Computed values

indium gallium aluminum nitride (InGa2Al2N5) [I-4m2, no. 119] by r²SCAN => D_calc 5.353 g/cm^3, average nearest-neighbor distance ⟨dNN⟩ 1.946 Å, lattice parameter a 3.209 Å, cell length c 22.79 Å, average N-site bond length (4 nearest neighbors) 1.971 Å
Ti-Ni compound Ti2Ni3 [C2/m, no. 12] by PBEsol => lowest optical phonon frequency at Γ (imaginary shown as negative) 155.2 cm^-1
In4PAsSb2 [I-4] by r²SCAN (remark: doubtful: the gap is so narrow that the bands may be inverted) => hole effective mass (harmonic mean over directions) 0.045 m₀
SrSeO4 (strontium selenate) [I4_1/a, no. 88], biaxially strained by -1.5% in the (001) plane by HSE06 => calculated energy band gap 5.92 eV